First-principles data

compound & space group & system & expt. & functional & remark & result \\
\hline
ordered RbK0.5Na0.5S3 & Cm & - & - & revTPSS & - & mean atomic volume 28 Å^3/atom \\
ordered GeS0.5Se0.25Te0.25 & Pm & - & - & r2SCAN+rVV10 & - & a-axis lattice constant 4.587 Å; b lattice parameter 3.792 Å; length of lattice vector c 10.89 Å \\
cubic SrTiO3 & Pm-3m & Nb substituting for Ti, 1 in 8 & - & DFT (r2SCAN) & doubtful & total magnetization of the cell 0.329 μ_B; largest atomic spin magnetic moment 0.082 μ_B \\
NbSiAs & P4/nmm & (100) surface, 8.8 Å film & - & PBE+SOC & - & mean density of states in a window of roughly ±0.2 eV centred on EF 0.507 states/eV per atom \\
TaV5N6 & P-62m & - & - & DFT (PBEsol) & - & mean atomic volume 9 Å^3/atom \\
(11-20)-oriented CrNbC2 surface & P-6m2 & 7.3 Å film & - & DFT (PBE) & doubtful & mean density of states in a window of roughly ±0.2 eV centred on EF 0.853 states/eV per atom \\
Hf3SnSe2S6 & C2/m & sheet, 1 layer & - & r2SCAN+D3(BJ) & - & energy of cleavage 0.3 J/m² \\
In5AlAs6 & P1 & - & - & optB86b-vdW & - & computed electronic gap between occupied and empty levels 0.026 eV \\
CuScAsCl & R3m & atomically thin sheet, 1 layer & - & PBE+D3(BJ) & - & net spin moment 0.2 μB/atom \\
Co & - & (111)-oriented film, about 10 Å thick, with Pd for the outermost Co & - & vdW-DF & - & WF 5.0 eV \\
(0001)-oriented α-Ga2O3 surface & - & 4.5 Å film & bulk Ga2O3 (α, corundum, R-3c): band gap = 5.1 eV & optB86b-vdW & - & computed electronic band gap 2.3 eV \\
WC-type VN & P-6m2 & - & VN (NaCl type, Fm-3m): band gap = 0 eV (a metal, no gap) & DFT-LDA & - & computed electronic band gap 0.0 eV \\
ordered Hf0.5Zr0.5C & P4/mmm & - & - & DFT (r2SCAN) & - & mean density of states in a window of roughly ±0.4 eV centred on EF 0.132 states/eV per atom \\
(11-20)-oriented ZrNbC2 surface & R-3m & 6.4 Å film & - & DFT (PBEsol) & - & E_surf 3.4 J/m² \\
Cu2Sb-type MnAlGe & - & - & - & DFT (PBEsol) & - & E_f -0.2 eV per atom \\
(010)-oriented Na2PtO2 surface & Immm & 9.3 Å film & - & DFT (PBE) & - & EA 2.8 eV \\
GaAlNP & R3m & - & - & PBE+D3(BJ) & doubtful: it includes the strain energy of another functional's geometry & E_f -0.5 eV per atom \\
(110)-oriented CrSi2 surface & I4/mmm & 13.1 Å film & - & DFT (PBE) & doubtful & E_surf 2.0 J/m² \\
(11-20)-oriented Co3Ge2 surface & P-6m2 & 5.8 Å film & - & DFT (PBEsol) & - & E_surf 1.7 J/m² \\
Zn4ZrSb2As2 & P4/mmm & Hf_Zr, 1 in 4 & - & DFT (PBEsol) & - & a-axis lattice constant 3.933 Å; length of lattice vector c 12.65 Å; average of the 6 shortest interatomic distances from the doping site 2.800 Å; relative change in volume per atom -0.220 % \\
ordered PbS0.5Se0.5 & R-3m & Se_S (q = 0), 28-atom cell & - & DFT (PBEsol) & - & mean outward displacement of first-shell atoms from the defect site 0.057 Å; maximum atomic displacement in the host lattice 0.059 Å \\
ordered Si0.625Ge0.375 & Cm & - & - & MACE-MPA-0 (machine-learned potential) & - & ΔE_mix vs. C2/m Si and C2/m Ge 5.48 meV/atom \\
In2AlP3 & Cc & (010) surface, 10.5 Å film & - & HSE06@PBE & - & EA 3.6 eV \\
Ti3C2Si & P63/mmc & V_Ti (q = 0) (6-fold site), 48-atom cell, from the pure elements & - & DFT (PBEsol) & - & defect formation enthalpy ΔHf 7.8 eV \\